Formula; Symmetry; Functional; Remark; Calculated band gap [eV]
tetragonal Y4PdIn3; P4/mmm, #123; r2SCAN; -; 0.00
NdP3O9; C2221; HSE06; 4f levels left out; 7.50
Fe2Pd4Au3; C2/m; r2SCAN; -; 0.00
Sr2VF7; P21/c; HSE06; -; 4.44
K3Cu2HP4O14; P-1; HSE06; -; 4.41
Co3Ir; Pmmm; HSE06; -; 0.00
HgV2Te4; C2/m; HSE06; -; 0.00
monoclinic Au3In2Ga; C2/c, #15; r2SCAN; -; 0.00
hexagonal Sr2Au3Sn6; P-62m, #189; r2SCAN; -; 0.00
TiTa2Se6; C2/m; HSE06; -; 0.00
Gd2O2(SO4); C2/c; HSE06; -; 6.94
triclinic BiZnO3; P-1, #2; HSE06; -; 2.16
tetragonal Na2YAcF8; I-4m2, #119; r2SCAN; -; 7.35
hexagonal Ba3FeN3; P6_3/m, #176; HSE06; -; 0.28
triclinic Gd5Mo2O12; P1, #1; HSE06; -; 1.59
orthorhombic Ca2CrO4; Pna2_1, #33; HSE06; -; 3.47